fcc Al(100)/palmierite-type Sr$_3$V$_2$O$_8$(0001) Schottky contact, coincidence cell 2
functional: r2SCAN+rVV10 with HSE06 band edges
remark: this method failed a lab check: a barrier's change between two metals on one substrate
Φ$_{Bn}$: 1.42 eV
Φ$_{Bp}$: 3.81 eV